{"formula": "bare monoclinic HfO2(001)", "case": "surface O atom (bonded to 2 Hf, and to Hf of the adsorbate; 0.1 Å above the adsorbate-free surface's top heavy atom; one of 2 alike) beside intact adsorbed HfCp(NMe2)3, coverage 0.95 per nm²", "xc": "PBEsol ΔSCF on r2SCAN+rVV10 geometries", "remark": "its lab check passed, but had no case like this; the surface is metastable, as it has a lower form; partly dissociated, with a bond stretched by over 18%; a bond of the surface opens", "core-level O 1s binding energy (from the vacuum level of the adsorbate-free surface, calibrated to one measured line) [eV]": 535.30, "core-level O 1s binding-energy shift (relative to the substrate's own line) [eV]": -0.88}
{"formula": "(101) surface of α-cristobalite SiO2 with Si-CH3 groups at a coverage of 4.9 nm⁻²", "case": "O atom (in O4Ru; bonded to Ru, and to C of the surface) of reacted RuO4 (turned into CH3O4Ru (with CH3 from the slab, on Si)), coverage 0.61 per nm²", "xc": "PBEsol ΔSCF on r2SCAN+rVV10 geometries", "remark": "its lab check passed, but had no case like this; other products may be lower; less sure, as electrons probably drifted into a level that the hole pulls down", "core-level O 1s binding energy (from the vacuum level of the adsorbate-free surface, calibrated to one measured line) [eV]": 537.75, "core-level O 1s binding-energy shift (relative to the substrate's own line) [eV]": 0.95}